Simulation summary

We ran PBE+D3(BJ) on MgO2Zn (Cm, No. 8) (remark: doubtful: it includes the strain energy of another functional's geometry) and found that its total energy with respect to the Cm configuration with 56% unlike-atom pairs is 0.744 meV/atom.